Simulation summary

At the GGA-PBE level, rhodochrosite (MnCO3) in R-3c (+1% uniaxial strain along [11-20]) shows a largest atomic spin magnetic moment of 4.455 μ_B. When unstrained MnCO3 (calcite, R-3c) is measured, the ordered moment is 5 μB (for Mn).

According to GGA-PBE, Al2AsCaGa in P3m1 (-2% uniaxial strain parallel to [0001]) has an a of 4.249 Å, a c lattice constant of 7.095 Å, a crystallographic density D_x of 3.573 g/cm3, a ⟨d_NN⟩ of 2.648 Å, a shortest Ca–neighbor distance in the first coordination shell of 3.003 Å and a d_max from Ca to its first coordination shell of 3.086 Å.

According to r²SCAN, CsFe2O5Rb3 in C2/c has a largest atomic spin magnetic moment of 3.840 μ_B.

At the PBE+D3(BJ) level, TiTaTe4 in P-3m1 (-4.5% uniaxial strain along [11-20]) shows a D(E) averaged from about 0.2 eV below to about 0.2 eV above E_F of 0.630 states/eV per atom, a strain energy of 15.21 meV/atom and a uniaxial stress (+ tensile, − compressive) of -4.009 GPa.

At the r²SCAN level, NbTaO4 in P21/c (at 4 GPa) shows a D(E) averaged from about 0.4 eV below to about 0.4 eV above E_F of 0.691 states/eV per atom.

At the r²SCAN level, Ni3Ga2Sb2 in C2/m (remark: doubtful: it includes the strain energy of another functional's geometry) shows a formation enthalpy of -0.21 eV per atom.

According to GGA-PBEsol, lanthanum yttrium oxide in P3m1 (-1% uniaxial strain parallel to [0001]) has an average volume per atom of 14.5 Å^3/atom.

According to GGA-PBEsol, Hf6O in P-31c ((0001) in-plane biaxial strain of -1%) has a D(E) averaged from about 0.4 eV below to about 0.4 eV above E_F of 0.596 states/eV per atom, a strain energy of 3.252 meV/atom and a mean in-plane normal stress in the tension-positive convention of -2.810 GPa.

According to SevenNet-l3i5 (machine-learned potential), CNNb2 in Pmm2 (+2% biaxial strain parallel to (100), zero out-of-plane strain) (remark: without LO-TO splitting) has a top zone-centre optical mode of 550 cm^-1.

At the MACE-MPA-0 (machine-learned potential) level, ordered Ta0.5Nb0.5Ru in Pmmm shows an average volume per atom of 16.0 Å^3/atom.

At the GGA-PBEsol level, ordered Pt2Ge0.5Si0.5 in P-6m2 (pressurized to 6 GPa) shows an a of 4.132 Å, a c lattice constant of 5.887 Å, a crystallographic density D_x of 16.80 g/cm3, a ⟨d_NN⟩ of 2.520 Å and an avg. 1NN shell distance (Pt site) of 2.776 Å.

At the GGA-PBE level, O4TiV in Cmmm (under uniaxial strain of +1% in the [001] direction, other dimensions fixed) shows a total magnetic moment per atom of 0.17 μ_B/atom.

According to LDA, Fe3GeZr2 in P6_3/mmc has an average volume per atom of 13.8 Å^3/atom.

At the RPBE level, TiN in Fm-3m (on the lattice of ZrN) shows a D(E) averaged from about 0.2 eV below to about 0.2 eV above E_F of 0.628 states/eV per atom and an avg. Fermi velocity v_F of 5.155 10⁵ m/s.

At the PBEsol+U level, NbO6Zr2 in Immm shows a D(E) averaged from about 0.2 eV below to about 0.2 eV above E_F of 0.644 states/eV per atom.

According to r²SCAN, FeSbV in F-43m (remark: doubtful: a missing or small moment may come from starting with too little spin, or none) has a calculated smallest valence-to-conduction band gap at the same k-point of 1.236 eV.